First-principles data

* Ba₂Mn₂O₈Sr (R3̄m, no. 166): HSE06 hybrid DFT (remark: doubtful: the cell and its end members may not have kept one structure) enthalpy of mixing ΔH_mix from the R3̄m end members Ba₃Mn₂O₈ and Sr₃Mn₂O₈ 10.73 meV per atom